| Crystal | Space group | Theory | Remark | Result |
|---|---|---|---|---|
| HfTiO4 | P21212 | r2SCAN | signs depend on the cell's orientation | r41^el 0.40 pm/V; r52^el 0.40 pm/V; r63^el 0.36 pm/V |
| Sr3Ga3SbSi2O14 | P321 | r2SCAN | signs depend on the cell's orientation | r41^el 0.00 pm/V; r11^el 0.36 pm/V |
| ZnIn2Se2S2 | C2 | r2SCAN and r2SCAN+rVV10 | signs depend on the cell's orientation | r12^el 3.00 pm/V; r32^el -2.66 pm/V; r61^el 3.12 pm/V; r43^el -2.66 pm/V; r41^el 0.10 pm/V; r22^el 0.22 pm/V |
| CaNb4O11 | P6_322 | r2SCAN | signs depend on the cell's orientation | r41^el 0.00 pm/V |
| CuAlGeS4 | I-4 | r2SCAN | signs depend on the cell's orientation | r41^el 2.00 pm/V; r63^el 2.13 pm/V; r51^el -1.80 pm/V; r13^el -1.92 pm/V |
| Mg4ZnSe5 | R3m | r2SCAN and r2SCAN+rVV10 | signs depend on the cell's orientation | r22^el -1.15 pm/V; r33^el 1.06 pm/V; r13^el -0.62 pm/V; r51^el -0.64 pm/V |
| Ca2Ge7O16 | P-4b2 | r2SCAN | signs depend on the cell's orientation | r13^el 0.11 pm/V; r51^el 0.11 pm/V |
| AgIn3Se5 | P1 | r2SCAN and r2SCAN+rVV10 | signs depend on the cell's orientation | r62^el -3.24 pm/V; r21^el -3.15 pm/V; r53^el 2.37 pm/V; r41^el 2.85 pm/V; r63^el 2.81 pm/V; r31^el 2.46 pm/V |
| MgZrO3 | R3c | r2SCAN | signs depend on the cell's orientation | r33^el 2.08 pm/V; r22^el -0.50 pm/V; r51^el -0.16 pm/V; r13^el -0.16 pm/V |
| MgInGaO4 | R3m | r2SCAN | signs depend on the cell's orientation | r33^el -0.34 pm/V; r51^el 0.36 pm/V; r22^el 0.08 pm/V; r13^el 0.34 pm/V |
| AgZn2InS4 | I-42m | r2SCAN | signs depend on the cell's orientation | r41^el 1.44 pm/V; r63^el 1.47 pm/V |
| ZnAl10O16 | R3m | r2SCAN | signs depend on the cell's orientation | r33^el 0.09 pm/V; r22^el -0.01 pm/V; r13^el -0.01 pm/V; r51^el -0.01 pm/V |
| MgZnSeS | R3m | r2SCAN | signs depend on the cell's orientation | r22^el -1.34 pm/V; r33^el 1.15 pm/V; r13^el -0.57 pm/V; r51^el -0.61 pm/V |
| SrHfSi2O7 | C2 | r2SCAN | signs depend on the cell's orientation | r41^el 0.41 pm/V; r43^el -0.22 pm/V; r32^el -0.24 pm/V; r22^el 0.50 pm/V; r52^el 0.41 pm/V; r63^el 0.40 pm/V |
| Mg2CdZn2Se5 | Imm2 | r2SCAN and r2SCAN+rVV10 | signs depend on the cell's orientation | r13^el 1.86 pm/V; r51^el 1.88 pm/V; r23^el -1.73 pm/V; r42^el -1.72 pm/V; r33^el 0.02 pm/V |
| Ba2MgSbAs | Cmc2_1 | r2SCAN and r2SCAN+rVV10 | signs depend on the cell's orientation | r23^el 1.02 pm/V; r42^el 0.99 pm/V; r33^el -0.50 pm/V; r13^el -0.07 pm/V; r51^el -0.07 pm/V |
| LaIn(AsO4)2 | I-4 | r2SCAN | signs depend on the cell's orientation | r63^el 0.05 pm/V; r13^el 0.09 pm/V; r41^el 0.05 pm/V; r51^el 0.09 pm/V |
| AgInSnSe4 | I-4 | r2SCAN and r2SCAN+rVV10 | signs depend on the cell's orientation | r41^el -4.19 pm/V; r63^el -4.24 pm/V; r51^el 2.26 pm/V; r13^el 2.29 pm/V |
| K2TiSi3O9 | R3 | r2SCAN | signs depend on the cell's orientation | r11^el -0.79 pm/V; r33^el 0.34 pm/V; r41^el 0.00 pm/V; r13^el -0.22 pm/V; r51^el -0.23 pm/V; r22^el -0.08 pm/V |
| AlPO4 | P21 | r2SCAN | signs depend on the cell's orientation | r12^el 0.09 pm/V; r41^el -0.14 pm/V; r52^el -0.14 pm/V; r63^el -0.14 pm/V; r43^el 0.08 pm/V; r61^el 0.09 pm/V |
| Cd2BeO3 | Cmc2_1 | r2SCAN | signs depend on the cell's orientation | r33^el -2.80 pm/V; r13^el 1.13 pm/V; r51^el 1.10 pm/V; r23^el 0.09 pm/V; r42^el 0.09 pm/V |
| Ba2TeO5 | C2 | r2SCAN | signs depend on the cell's orientation | r22^el -0.45 pm/V; r63^el -0.25 pm/V; r52^el -0.23 pm/V; r41^el -0.25 pm/V; r32^el -0.24 pm/V; r43^el -0.25 pm/V |
| BaLaZnNbO6 | P1 | r2SCAN | signs depend on the cell's orientation | r33^el -0.53 pm/V; r62^el 0.52 pm/V; r61^el -0.23 pm/V; r51^el 0.31 pm/V; r22^el 0.54 pm/V; r43^el -0.28 pm/V |
| RbBi(SCN)4 | P2_12_12 | r2SCAN | signs depend on the cell's orientation | r63^el -1.49 pm/V; r52^el -1.62 pm/V; r41^el -1.14 pm/V |